Simulation summary

| compound | case | method | remark | VBM depth below vacuum [eV] |
|---|---|---|---|---|
| Sb$_{3}$GaSe$_{4}$Te$_{2}$ | two-dimensional structure | PBE0@PBE | doubtful | 5.78 |
| GeS | two-dimensional structure | HSE06@PBE | - | 5.45 |
| SnGeBi$_{4}$Te$_{8}$ | two-dimensional structure, +1.2% in-plane biaxial strain | r2SCAN meta-GGA | - | 5.21 |
| WSeTe | two-dimensional structure, +2% in-plane biaxial strain | HSE06@PBE | doubtful | 4.78 |